Within r2SCAN, a Zn atom (bonded to 4 O; 3.89 Å from the defect) at an O vacancy holding one H (charge +1; as H on metal; the missing O was bonded to 1 In, 1 Ga and 1 Zn; nearest metals Ga at 1.5 Å, Zn at 2.4 Å, In at 3.3 Å, Zn at 3.4 Å and Zn at 3.4 Å) in low-density a-InGaZnO4 (ρ = 5.24 g/cm³) (remark: such values missed their lab check; a learned potential made the glass) is found to have a ⁶⁷Zn quadrupolar coupling constant C_Q of -22.2 MHz and a η (EFG) of 0.78.